hR24-tungsten triboride, dilute La dopant by r2SCAN -> solution energy of La on the B site 5.34 eV, ΔH_sol(La on B site) at saturation 8.85 eV, volume change per La atom substituting for B 16.7 Å³, La–vacancy binding energy for La on the B site 2.04 eV